Calculated properties

La1 P6 Si2(010) surface (space group Cmc2$_{1}$, #36), 3 P termination above LaP$_{3}$, from the bulk band edges | HSE06 hybrid DFT | VBM depth below vacuum: 5.29 eV
Ba2Bi2O7 (space group Imma), K on Ba's site, site 4c at 0.25 0.25 0.25 | HSE06 hybrid DFT | (+1/-1) level relative to the valence band maximum: 0.58 eV | (+1/-1) level's depth below the conduction band minimum: 0.86 eV